Computed values

GFN1-xTB (tight binding) predicts that a N-for-Se substitution in NbWS2Se2 [P-6m2, No. 187] (dopant: N, 12.5%) has a DOS near E_F (about ±0.4 eV) of 0.518 states/eV per atom.
PBEsol predicts that WMoSi4 [Cmmm] has an average volume per atom of 13 Å³/atom.
PET-OMAD-S (machine-learned potential) predicts that an In-for-Sn substitution in SnGe2Te3 [Cm, No. 8] (1/4 substitution) has an energy of substitution of 0.0 eV.
LDA predicts that ICl3F12 [Cm, No. 8] (remark: doubtful: it includes the strain energy of another functional's geometry) has an IF3–ClF3 mixing energy (Cmc21 endmembers as reference) of 11.93 meV per atom.